Calculated properties

Q: What does DFT-PBEsol give for ordered LiGeAs$_{0.25}$P$_{0.75}$ in R3m, no. 160 (remark: doubtful: the cell and its end members may not have kept one structure)?
A: The mixing energy relative to LiGeP and LiGeAs in the R3m structure is 0.728 meV per atom.

Q: What does PET-OMat-S (machine-learned potential) give for ordered LiGeAs$_{0.75}$P$_{0.25}$ in R3m, no. 160 (remark: doubtful: the cell and its end members may not have kept one structure)?
A: The mixing energy relative to LiGeP and LiGeAs in the R3m structure is 2.911 meV per atom.

Q: What does DFT-HSE06 give for Li2Ge2AsP in Pm (remark: doubtful: the cell and its end members may not have kept one structure)?
A: The mixing energy relative to LiGeP and LiGeAs in the R3m structure is 4.218 meV per atom.